PBE+D3(BJ) run on Ga₄SSe₂Te (space group P3m1) finished: hole mass (harmonic mean over directions) = 0.239 m_e
PET-OMat-S (machine-learned potential) run on MnCoPdNi (space group Pmmm), -2% biaxial strain in the (100) plane finished: volume = 12.3 Å³/atom
PBE run on MnFe6Co (space group I4/mmm) finished: density = 8.182 g/cm³, mean distance to the nearest neighbour = 2.455 Å
PBE run on Au₃HfNi (space group Pnma) finished: largest spin moment on one atom = 0.000 μB
PBE+SOC run on Sn2CGe (space group R3m) (remark: doubtful: it includes the strain energy of another functional's geometry) finished: energy of formation = 0.66 eV/atom
SCAN run on rock-salt ClK (space group Fm3̄m) finished: mean electron mass = 0.45 m_e; vs observed: electron mass = 0.922 m_e (polaron mass, cyclotron resonance)
LDA run on Se₃Si₂Te₃Zn₂ (space group Cm) finished: density of states within about 0.2 eV of the Fermi level = 0.293 states/eV per atom
PBEsol run on Mo₂NbTa₂W (space group Cmm2), biaxially strained by +0.5% in the (100) plane finished: calculated band gap = 0.00 eV
HSE06@PBE run on 3R-MoS₂ (space group R3m), biaxially strained by -0.5% in the (0001) plane finished: calculated band gap = 1.25 eV
PBEsol run on CdPb₃Te₄ (space group Pm3̄m), under biaxial strain of +2.4% in the (001) plane, other dimensions fixed (remark: doubtful: the k-mesh, or the interpolation on it, may be too coarse) finished: density of states within about 0.2 eV of the Fermi level = 0.106 states/eV per atom
rev-vdW-DF2 run on ZrCSi2Te8 (space group P3m1) finished: volume = 56.7 Å³/atom
PBE run on O₉Pb₃Ti₂Zr (space group P4mm), under biaxial strain of +2.25% in the (001) plane, other dimensions fixed finished: mean distance to the nearest neighbour = 2.048 Å, shortest distance from Zr to its first shell of neighbours = 1.915 Å, longest distance from Zr to its first shell of neighbours = 2.106 Å